Simulation summary

formula, system, functional, remark, result
defect complex of an oxygen vacancy and an added nitrogen atom near the a-SiO₂/a-InGaZnO₄ heterointerface, 1.6 Å into the amorphous SiO2 from interface 1, HSE, one site in one model; this method missed its lab check, "E(+1/0) − E_V, with E_V of amorphous InGaZnO₄ 0.97 eV; E(0/-1) − E_V, with E_V of amorphous InGaZnO₄ 1.91 eV"
"O-deficient site (V_O) with 2 H added, close to the a-Al₂O₃/a-InGaZnO₄ interface", 0.4 Å into the amorphous Al2O3 from interface 2, HSE, one site in one model; one charge is only metastable; the passivant doesn't stay bonded at the defect; includes a wider rearrangement of the stack; an unsure charge correction; this method missed its lab check, "E(+4/+2) − E_V, with E_V of amorphous InGaZnO₄ 2.87 eV"